First-principles data

| Compound | Symmetry | Functional | Remark | Formation energy per atom [eV/atom] |
|---|---|---|---|---|
| rhombohedral Ge1 S1 Sn1 Te1 | R3m | PBEsol | - | -0.26 |
| monoclinic Bi2 Sb2 Se3 Te3 | C2/m | PBE+D4 | doubtful: it includes the strain energy of another functional's geometry | -0.25 |